DFT results

* Pt₄NiAg in P4/mmm, (101) surface, 10.7 Å film: DFT-HSE06 theoretical electronic band gap 0.00 eV
* TaSn₂S₄Se₂ in P3̄m1: r2SCAN+D3(BJ) N(E) within ~0.4 eV of E_F 0.225 states/eV per atom
* Cd₂ZnWO₆ in P2₁/c, mercury-on-zinc substitution, 1 in 4: r2SCAN+D3(BJ)-ATM substitutional energy 3.41 eV
* TaMo₅ in P3̄m1: MS0 N(E) within ~0.2 eV of E_F 0.514 states/eV per atom